DFT results

The reaction O-[C3H9Si]* + AlEt3 → O-AlEt2* + [C3H9Si]Et (AlEt3 = triethylaluminium) at a full inhibitor layer of (dimethylamino)trimethylsilane (bound by SiMe3(NMe2) + H* → SiC3H9* + C2H7N; 0.7 per nm²) on methylated amorphous SiO2 (a model of SiOCH), with 2.8 Si-CH3 and 1.4 OH per nm² (1.45 nm² cell, gas at 10 Pa) was studied in transition-state theory on HSE06-D3(BJ)//r²SCAN+rVV10 (remark: not checked against measurements; one patch of a glass that a learned potential made; the slab may have a lower form; with estimated vibrations), where its base-10 logarithm of the unimolecular rate constant from the adsorbed state in s⁻¹ at 250 °C equals -5.3.